DFT results

When rock salt HfN is calculated with r2SCAN meta-GGA, the DOS at E_F is 0.30 per eV per atom.
When Y₄HfN₅ (space group I4) is calculated with r2SCAN meta-GGA, the DOS at E_F is 0.14 per eV per atom.